LAK + defect scattering theory run on cubic AlNi (space group Pm3̄m), copper atom occupying an aluminum lattice site (remark: not checked against measurements) finished: residual resistivity increase per at.% of defects, dilute limit = 1.58 μΩ cm per at.%
B2GP-PLYP-D3(BJ)//ωB97X-D3(BJ) run on gas-phase ion-pair formation e⁻ + GaF3(SMe2) → GaF3⁻ + Me2S⁺ + e⁻ (remark: not checked against measurements) finished: thermochemical reaction threshold ΔE(0 K) = 8.09 eV
HSE06 on r2SCAN geometries run on amorphous Ga-Zn oxide (Ga:Zn = 1:2), O atom (bonded to 2 Ga and 1 Zn; to 3 Ga without the defect; 2.50 Å from the defect) at an O vacancy (charge +2; the missing O was bonded to 1 Ga and 2 Zn; nearest metals Zn at 2.1 Å, Ga at 2.5 Å, Zn at 2.5 Å, Ga at 2.6 Å and Ga at 3.7 Å) (remark: such values missed their lab check; a learned potential made the glass) finished: nuclear quadrupole coupling constant C_Q of ¹⁷O = 4.34 MHz
r2SCAN meta-GGA run on ZrSi2 (space group Cmcm), Al on Si's site, the 4c Si site whose nearest neighbor is Si at 2.60 Å finished: relaxation volume V_rel calculated with a supercell of 216 lattice sites = 2.4 Å³, shortest defect–Si distance = 2.62 angstrom, Bader charge of the Al defect atom = 0.90 e
HSE06 (relaxed in HSE06) run on N on O's site in amorphous In-Ga-Zn oxide (In:Ga:Zn = 1:4:1), at an O site originally bonded to Ga at 1.80 Å, Ga at 1.81 Å, Ga at 2.03 Å, Fermi level at the conduction band minimum, against ½N2 and ½O2 (remark: a learned potential made the glass; not checked against measurements, and a related check on crystals missed; one site in one model; includes a lasting rearrangement of the glass) finished: defect formation energy, q = +1 = 5.39 eV
RPBE//rev-vdW-DF2 run on *RhCl₃ + *Si → *RhCl₂ + *SiCl on Rh(111) (remark: this method puts whole depositions too far uphill) finished: ΔE_rxn (species adsorbed separately) = -0.75 eV
HSE06 (partly with r2SCAN force constants) + T-matrix and Boltzmann transport run on diamond (C), tellurium on a lattice site, q = -1, spin 1/2, with off-center relaxation of Te, defects at 1×10²⁶ m⁻³, phonon-electron scattering omitted (remark: the same calculation in r2SCAN missed its lab check on dopants that give free carriers; leaves out scattering by the defect's spin or reorientation; from a small supercell, whose images affect the defect strongly) finished: κph at T = 200 K = 561 W/m·K, κph at T = 400 K = 322 W/m·K, κph at T = 600 K = 306 W/m·K
r2SCAN meta-GGA run on an extra Sc atom in hydrogenated amorphous silicon carbonitride (SiCN:H) with 39% H, charge +1, mean over cells (remark: the glass is a bond-switching model; an electronic state is unsure) finished: Sc Bader charge, transition-state configuration of migration = 1.48 e, transition-state total magnetic moment for migration = 0.5 μ_B, NN distance of Sc (migration transition state, TS) = 1.89 angstrom, network deformation energy of the glass in the activated state of the diffusion hop = 3.67 eV
rev-vdW-DF2 run on H/Si(110) (H-capped everywhere but the reacting site), band of the twist of SiH2 bonded to Cl and Ge (one mode per cell) at the reacting site after the step SiH2Cl2(g) → SiH2Cl* + Cl* (at two bonded surface atoms (bare Ge and bare Ge)), cell covering 1.3 square nanometres (remark: not checked against measurements; the product may have lower forms) finished: infrared intensity I⊥ (per cell, field perpendicular to the surface plane) = 0.2 km/mol
rev-vdW-DF2 run on a bilayer of α-In2Se3 (fourfold side down) on α-In2Se3 (fourfold side up) sliding from AcBbA BcCaB to AcBbA CaAbC stacking, at -1% biaxial strain, sites lettered from the bottom, anions in capitals (remark: not checked against measurements; a layer's own planes slip at some shifts, so it may keep its form only by symmetry) finished: a (fixed at the monolayer value for the given strain) = 4.016 angstrom, change in the potential step ΔV = V(vacuum above) − V(vacuum below) = 28.7 mV, out-of-plane 2D switchable polarisation (magnitude of ΔPz/2) = 0.127 pC/m
CCSD(T)//ωB97X-D3(BJ) run on gas-phase electron-impact dissociative ionization e + IrH₃ → IrH₂⁺ + H + 2e (remark: not checked against measurements) finished: thermochemical reaction threshold ΔE(0 K) = 12.00 eV
r2SCAN+rVV10//rev-vdW-DF2 run on CH₂NC(a) → CH₂(a) + CN(a) on the molybdenum (110) surface (remark: not checked against measurements) finished: ΔE_rxn (species adsorbed separately) = -1.35 eV